Computed values

LuCo2SnGe (I4mm)
functional: PET-OMat-S (machine-learned potential)
remark: without LO-TO splitting
maximum zone-center phonon frequency (no LO-TO splitting): 298 cm⁻¹

PtPd2 (P-3m1, #164)
functional: MACE-MPA-0 (machine-learned potential)
formation enthalpy: -0.02 eV per atom

BaZnOS (Cmcm, #63)
functional: r2SCAN meta-GGA
lowest zone-center optical phonon frequency (negative if imaginary): 69.37 cm⁻¹
average electronic part of the relative permittivity: 4.753
long-wavelength refractive index n∞ averaged over polarisation directions: 2.180

CrTaC2 (P4/mmm, #123)
functional: DFT (PBEsol)
formation enthalpy: -0.21 eV per atom